[PBEsol+DMFT] Rb2VBr5 (I4mm), -1.6% uniaxial strain along [001]: calculated band gap = 0.5 eV
[SevenNet-0+D3(BJ) (machine-learned potential)] yttrium fluoroselenide (YSeF) (#12): bulk modulus B_0 = 64 GPa